First-principles data

formula	space group	case	functional	remark	result
gallium antimonide (GaSb)	F-43m	V_Ga at the Ga core of the 30° Shockley partial dislocation, Burgers vector 1/6⟨112⟩, line along ⟨110⟩, glide plane (111), core structure: glide set, with its core atoms paired along the line, one defect per 17.3 Å of line	HSE06 on r²SCAN geometries	the same calculation in r2SCAN missed its lab check in Si; includes the potential of a charged line, which depends on the cell; an electronic state is unsure	dislocation binding energy for a Fermi level 0.1 eV above the valence band maximum, positive if attractive 1.45 eV; dislocation binding energy for a Fermi level 0.69 eV above the valence band maximum, positive if attractive 0.50 eV
gallium arsenide (GaAs)	F-43m	Ge substituting for Ga at the Ga-core Lomer edge dislocation, Burgers vector 1/2⟨110⟩, line along ⟨110⟩, glide plane (001), core structure: 5/7 ring, one defect per 16.0 Å of line	r2SCAN	this method missed its lab check in Si; includes the potential of a charged line, which depends on the cell; the crystal between the cell's cores is strongly sheared	dislocation binding energy for a Fermi level 0.24 eV above the valence band maximum, positive if attractive 1.01 eV; dislocation binding energy for a Fermi level 0.37 eV above the valence band maximum, positive if attractive 1.01 eV
Ge	Fd-3m	Pd on an interstitial site at the Shockley partial with a 30° angle between Burgers vector and dislocation line, Burgers vector 1/6⟨112⟩, line along ⟨110⟩, glide plane (111), core structure: glide set, with its core atoms paired along the line, one defect per 16.1 Å of line	HSE06 on r²SCAN geometries	the same calculation in r2SCAN missed its lab check in Si; an electronic state is unsure	binding energy to the dislocation in charge state 0 (positive = attractive) 0.74 eV
C	Fd-3m	Lomer edge dislocation with an O interstitial, Burgers vector 1/2⟨110⟩, line along ⟨110⟩, glide plane (001), core structure: 5/7 ring, one defect per 10.1 Å of line	r2SCAN	this method missed its lab check in Si; the crystal between the cell's cores is strongly sheared	dislocation binding energy for a Fermi level 0.05 eV above the valence band maximum, positive if attractive 7.87 eV; dislocation binding energy for a Fermi level 3.5 eV above the valence band maximum, positive if attractive 7.87 eV
SiC	P63mc	substitutional Ta on the Si site at the C core of the basal 30° Shockley partial dislocation, 4H polytype, Burgers vector 1/3⟨1-100⟩, line along ⟨11-20⟩, glide plane (0001), core structure: glide set, with its core atoms paired along the line, one defect per 12.3 Å of line	dielectric-dependent r²SCAN hybrid on r²SCAN geometries	the same calculation in r2SCAN missed its lab check in Si	binding energy to the dislocation in charge state +1 (positive = attractive) 0.80 eV
aluminum arsenide (AlAs)	F-43m	Cu interstitial at the Al-core 30° Shockley partial dislocation, Burgers vector 1/6⟨112⟩, line along ⟨110⟩, glide plane (111), core structure: glide set, with its core atoms paired along the line, one defect per 16.1 Å of line	HSE06 on r²SCAN geometries	the same calculation in r2SCAN missed its lab check in Si; includes the potential of a charged line, which depends on the cell	dislocation binding energy for a Fermi level 0.86 eV above the valence band maximum, positive if attractive 0.44 eV; dislocation binding energy for a Fermi level 1.83 eV above the valence band maximum, positive if attractive 0.44 eV
aluminum nitride (AlN)	P63mc	Fe substituting for Al at a mixed (a+c) threading dislocation, Burgers vector b = 1/3⟨11-23⟩, ξ ∥ [0001], glide plane (1-100), most stable core structure found, defect spacing of 10.0 Å along the dislocation line	r2SCAN	this method missed its lab check in Si; may not be converged with the cell's size	dislocation binding energy with the Fermi level at the middle of the band gap, positive if attractive, defect charge 0 in the bulk and -1 at the dislocation core 1.15 eV; binding energy to the dislocation in charge state +1 (positive = attractive) 2.19 eV; binding energy to the dislocation in charge state 0 (positive = attractive) 1.21 eV; binding energy to the dislocation in charge state -1 (positive = attractive) 1.79 eV
Si	Fd-3m	Pd interstitial at the perfect screw (0°) dislocation, Burgers vector 1/2⟨110⟩, line along ⟨110⟩, core structure: glide set, reconstructed with a double period, one defect per 15.4 Å of line	dielectric-dependent r²SCAN hybrid on r²SCAN geometries	the same calculation in r2SCAN missed its lab check	binding energy to the dislocation in charge state 0 (positive = attractive) 1.16 eV